Simulation summary

| Formula | Space group | Theory | Formation energy [eV per atom] |
|---|---|---|---|
| Pd2Tl | Pnma | DFT-r2SCAN | -0.2 |
| Mn2Zn5 | C2/c | DFT-r2SCAN | -0.1 |
| NdMn2 | Ama2 | DFT-r2SCAN | 0.0 |
| Sr2FeZrO6 | P4/mmm | r2SCAN+U | -2.9 |